DFT results

Calculations on a neutral oxygen vacancy (site 6 of 6) in RbAuI4O12 in No. 1 (supercell size: 36 atoms) with HSE06 yield a mean outward shift of the defect site's first shell of neighbours of -0.135 Å and a largest shift of a host atom of 0.321 Å. Calculations on the (001) surface of YGeBi in Cmcm (8.3 Å film) with r²SCAN yield a mean distance to the nearest neighbour of 2.846 Å, a distance between the film's outermost nuclei of 6.714 Å and a shortest distance between two atoms of 2.478 Å. With r²SCAN, we obtain for Sc3Mn2IrSn3 in No. 38 a volume of 20 Å³ per atom. Calculations on a (010)-oriented Ba2SrAg surface in No. 62 (11.1 Å thick film) with r²SCAN+rVV10 yield a surface energy of 0.4 J/m².